First-principles data

Crystal; Case; Functional; Remark; Log10 of the rate constant of the reaction from the adsorbed state in s⁻¹ (250 °C)
clean Ru(0001) surface; reaction Cu(dmap)2 → Cu(dmap)* + dmap* (Cu(dmap)2 = bis(1-dimethylamino-2-propoxo)copper), 1.57 nm² supercell, gas pressure 10 Pa; transition-state theory on optB88-vdW//r2SCAN+rVV10; "r2SCAN+rVV10 missed its lab check on sticking probabilities; a higher saddle may lie on the way; the adsorbed molecule has a nearly broken bond; with estimated vibrations"; 1.9